At the r2SCAN level, ZrFe₄Cu (space group F4̄3m, No. 216) shows a N(E_F) of 0.40 per eV per atom.
At the r2SCAN level, HfIr₂Si₂ (space group P4/nmm, No. 129) shows a N(E_F) of 0.46 per eV per atom.
At the r2SCAN level, Sr₂Pd₂Sn (space group C2/c, No. 15) shows a N(E_F) of 0.64 per eV per atom.
According to r2SCAN, HfRh₆Ge₄ (space group P6̄m2, No. 187) has a N(E_F) of 0.37 per eV per atom.
At the r2SCAN level, CaCu5Al2 (space group Immm) shows a N(E_F) of 0.38 per eV per atom.
According to r2SCAN, Sr₂YbIrO₆ (space group P2₁/c, No. 14) has a N(E_F) of 0.25 per eV per atom.
At the r2SCAN level, Y₂Pt₂BiSb (space group Pm, No. 6) shows a N(E_F) of 0.003 per eV per atom.
At the r2SCAN level, Mg₅IrPt₄ (space group P4/mmm, No. 123) shows a N(E_F) of 0.30 per eV per atom.